First-principles data

According to harmonic transition-state theory on optB88-vdW//rev-vdW-DF2, decomposition of adsorbed Al(CH3)Cl to adsorbed AlCl and adsorbed CH3 on the Mo(111) surface (remark: the same calculation in rev-vdW-DF2 missed its lab check on barriers) has a log₁₀ of the forward rate constant kf (s⁻¹) at 200 °C of 9.5, a log₁₀ of the forward rate constant kf (s⁻¹) at 300 °C of 10.3, a log₁₀ of the forward rate constant kf (s⁻¹) at 400 °C of 10.8 and a common logarithm of the rate constant of the back reaction in s⁻¹ per site, at 300 °C and unit coverages of 9.8.

According to transition-state theory with Eckart tunneling on PBE0-D3(BJ)//ωB97X-D3(BJ), the gas-phase proton-transfer reaction MoO2Cl2 + HCOOH → MoO2(HCOO)Cl + HCl (remark: the same calculation in ωB97M-V missed its lab check on rates) has a log10 of the high-pressure-limit rate constant (cm³ molecule⁻¹ s⁻¹) at 100 °C of -18.5, a log10 of the high-pressure-limit rate constant (cm³ molecule⁻¹ s⁻¹) at 200 °C of -17.7, a log10 of the high-pressure-limit rate constant (cm³ molecule⁻¹ s⁻¹) at 300 °C of -17.1 and a log10 of the high-pressure-limit rate constant (cm³ molecule⁻¹ s⁻¹) at 400 °C of -16.7.

According to r²SCAN, an O atom (bonded to 4 In; 3.74 Å from the defect) at an O vacancy (charge 0; the missing O was bonded to 3 In and 1 Ga; nearest metals In at 1.9 Å, In at 2.2 Å, In at 2.5 Å, Ga at 3.1 Å and Ga at 3.5 Å) in amorphous oxide of In and Ga in the atomic ratio 3:1 (remark: such values missed their lab check; a learned potential made the glass; it may ionize in a larger cell; includes a lasting rearrangement of the glass; the sign means little, as η is near 1) has a ¹⁷O quadrupole coupling constant (C_Q) of 2.29 MHz and an electric field gradient asymmetry parameter of 0.93.

At the r²SCAN+rVV10 level, the reaction BuSH → SBu* + H* (by S-H scission; BuSH = butanethiol) on amorphous InGaZnO4 with 6.9 OH per nm² (1.16 nm² cell) (remark: one patch of a glass that a learned potential made; the slab has a lower form) shows a length of the new H-O bond in the product of 0.98 angstrom and a length of the new S-Ga bond in the product of 2.25 angstrom.

According to rev-vdW-DF2//r²SCAN+rVV10, the reaction Ru(tmm)(CO)3 → Ru(tmm)(CO)2* + CO* (Ru(tmm)(CO)3 = tricarbonyl(trimethylenemethane)ruthenium) at a full inhibitor layer of CF3COOH (bound by CF3COOH → C2O2F3* + ½ H2; 5.6 per nm²) on bare TiN(100) surface (1.78 nm² cell) (remark: not checked against measurements; from a constrained structure, not a true saddle) has an apparent activation energy relative to the separated reactants of 5.95 eV and an ETS(inhibited) − ETS(uninhibited), each at its best site of 6.25 eV.

At the r²SCAN+rVV10 level, one Cr atom on free-standing pristine graphene, at 4% biaxial tension (where it lands, in a periodic sheet of 72 atoms) shows a Φ (atom side) of 4.16 eV.

According to ωB97M-V//ωB97X-D3(BJ), gaseous MoCl2(OH) (name: dichloro(hydroxo)molybdenum) has a Mo 4d component of the MO hosting the attached electron after geometry relaxation of the anion of 67 %, a Cl 3p component of the MO hosting the attached electron after geometry relaxation of the anion of 15 %, a Mo 5s component of the MO hosting the attached electron after geometry relaxation of the anion of 9 % and an RMS orbital radius of the additional electron in the relaxed negative ion of 1.6 angstrom.

According to GGA-PBEsol, LaPdHg (space group P-62m) (r2SCAN structure) has a mean Fermi velocity vF of 4.05 ×10⁵ m/s.